Calculated properties

Formula & Symmetry & System & Theory & Remark & Result \\
\hline
tetragonal Pd$_{3}$AgCu$_{2}$ & #123 & - & DFT (PBEsol) & - & single-crystal elastic constant C33 180.5 GPa; single-crystal elastic constant C44 103.0 GPa; unscreened plasma energy averaged over polarisation directions 5.364 eV; free-carrier plasma energy in the ab plane 5.691 eV; directionally averaged resistivity–mean free path product 10.96 10⁻¹⁶ Ω m²; ρλ figure of merit for basal-plane transport 9.495 10⁻¹⁶ Ω m² \\
orthorhombic tin triphosphide & #25 & - & HSEsol & without LO-TO splitting & highest Γ-point phonon frequency 383 cm^-1 \\
trigonal GaAl$_{3}$B$_{2}$Sb$_{6}$ & #156 & - & DFT (r2SCAN) & - & E$_{f}$ 0.09 eV/atom \\
trigonal lithium hexafluoroplumbate & #162 & - & PET-MAD-S 1.6 (machine-learned potential) & without LO-TO splitting & highest Γ-point phonon frequency 520 cm^-1 \\
K4ZnSb2 & R-3m & - & DFT (PBEsol) & - & bulk elastic modulus 14 GPa \\
tetragonal BaMgO$_{2}$ & #129 & - & hybrid DFT (HSE06) & - & calculated direct band gap 4.397 eV \\
trigonal hafnia & #164 & - & rVV10 & - & lowest Γ-point phonon frequency excluding acoustic modes (imaginary reported as negative) 261.9 cm^-1 \\
trigonal HfZrSe$_{3}$Te & #156 & -2.25% uniaxial strain along [1-100] & rev-vdW-DF2 & without LO-TO splitting & highest Γ-point phonon frequency 252 cm^-1 \\
rhombohedral Mg$_{3}$Ga$_{2}$O$_{6}$ & #160 & -1.6% biaxial strain in the (0001) plane & hybrid DFT (HSE06) & - & calculated direct band gap 4.612 eV \\
tetragonal InPb & #123 & - & DFT (PBEsol) & - & mean atomic volume 27.9 Å³/atom \\
monoclinic Tl$_{3}$GaP$_{4}$ & #6 & - & SevenNet-0 (machine-learned potential) & - & lowest Γ-point phonon frequency excluding acoustic modes (imaginary reported as negative) 48.91 cm^-1 \\
hexagonal Ti$_{5}$Ta & #189 & - & EAM (force field) & - & mean atomic volume 17.8 Å³/atom \\
tetragonal Be$_{2}$CdHgSe$_{4}$ & #82 & - & DFT (r2SCAN) & - & mean atomic volume 22.3 Å³/atom \\
cubic Sr$_{3}$AlO & #221 & - & PET-OMAD-S (machine-learned potential) & - & bulk elastic modulus 42 GPa \\
rhombohedral MgCaO$_{2}$ & #166 & -0.8% biaxial strain in the (0001) plane & DFT (PBEsol) & without LO-TO splitting & highest Γ-point phonon frequency 518 cm^-1 \\
rhombohedral ordered InSe$_{0.5}$S$_{0.5}$ & #160 & - & hybrid DFT (HSE06) & - & E$_{f}$ -0.51 eV/atom \\
tetragonal CaMgCu & #129 & - & DFT (r2SCAN) & - & DOS within ~0.2 eV of E$_{F}$ 0.538 states/eV per atom; unscreened plasma energy averaged over polarisation directions 5.686 eV; free-carrier plasma energy in the ab plane 6.225 eV; Drude plasma energy ħω_p along the c axis 4.415 eV; directionally averaged resistivity–mean free path product 11.45 10⁻¹⁶ Ω m²; ρλ figure of merit for basal-plane transport 9.666 10⁻¹⁶ Ω m² \\
trigonal TiSi$_{2}$Se$_{6}$ & #162 & - & hybrid DFT (HSE06) & - & bulk elastic modulus 90 GPa \\
tetragonal TiIrCoGe & #119 & +1% uniaxial strain along [001] & DFT (r2SCAN) & - & mean atomic volume 13.3 Å³/atom \\
TaNi6Sn & P4/mmm & +1% biaxial strain in the (110) plane & PET-OMat-S (machine-learned potential) & - & mean atomic volume 12.8 Å³/atom \\
tetragonal CuAgCoBr$_{4}$ & #82 & - & DFT (PBEsol) & - & bulk elastic modulus 18 GPa \\
cubic Pb$_{6}$SiO$_{8}$ & #216 & on the lattice of Sn6SiO8 & DD-r²SCANH & - & calculated direct band gap 3.667 eV; median of the optical transition energies 7.040 eV \\
monoclinic BaPdS$_{2}$O$_{6}$ & #15 & - & AM05 & doubtful & CBM effective mass 3.07 m_e \\
IrAl3 & P-3m1 & - & DFT (r2SCAN) & - & ρ × λ parallel to the c axis 10.65 10⁻¹⁶ Ω m² \\
orthorhombic ScZr$_{4}$Sn & #65 & - & DFT (r2SCAN) & - & lowest Γ-point phonon frequency excluding acoustic modes (imaginary reported as negative) 101.2 cm^-1 \\
pyrite-type PtSb2 & Pa-3 & - & DFT (r2SCAN) & - & DOS within ~0.4 eV of E$_{F}$ 0.140 states/eV per atom \\
cubic MgNi$_{3}$S$_{4}$ & #215 & on the lattice of MnNi3S4 & optB88-vdW & - & DOS within ~0.2 eV of E$_{F}$ 0.870 states/eV per atom \\
RbBrF2 & R-3m & - & DFT (PBEsol) & without LO-TO splitting & highest Γ-point phonon frequency 457 cm^-1 \\
orthorhombic Zr$_{3}$NiO & #63 & +2% biaxial strain in the (001) plane, other dimensions held & DFT (PBEsol) & - & lowest Γ-point phonon frequency excluding acoustic modes (imaginary reported as negative) 84.70 cm^-1 \\
triclinic As2OSeS & P1 & - & DFT (r2SCAN) & - & lowest Γ-point phonon frequency excluding acoustic modes (imaginary reported as negative) 43.36 cm^-1 \\
NiSiO3 & R-3 & -0.75% uniaxial strain along [0001] & DFT (r2SCAN) & - & lowest Γ-point phonon frequency excluding acoustic modes (imaginary reported as negative) 209.2 cm^-1 \\
orthorhombic PbMg$_{4}$Se$_{5}$ & #44 & - & hybrid DFT (HSE06) & - & calculated direct band gap 2.442 eV \\